r²SCAN+rVV10 gives the reaction Hf-N + H2 → Hf-H + H-N of one molecule with one Hf-N bond in Hf₂Si₂O₅N₂ (amorphous) (for a single bond of 2.46 Å chosen as representative, the attacked Hf having 5 O and 3 N nearest neighbours and the leaving N having 1 Si and 3 Hf at 94°, 94° and 127° to the bond, before the molecule is introduced) (remark: a learned potential made the glass) a Bader charge of the attacked Hf of 2.54 e and a Bader charge of the leaving N of -1.91 e.

r²SCAN+rVV10 predicts that the reaction Hf-O + H2 → Hf-H + H-O of one molecule with one Hf-O bond in HfAl₂O₅ (amorphous) (after reaction at a representative 2.11 Å Hf–O bond, attacked Hf with 8 O neighbours, leaving O with 2 Al and 1 Hf at 106°, 113° to the bond) (remark: a learned potential made the glass; other bonds change too; the attacked bond doesn't fully break) has a Bader charge of the attacked Hf of 2.59 e, a Bader charge of the leaving O of -1.50 e, a Bader charge of the molecule's attacking H of -0.53 e and a Bader charge of the transferred H of 0.64 e.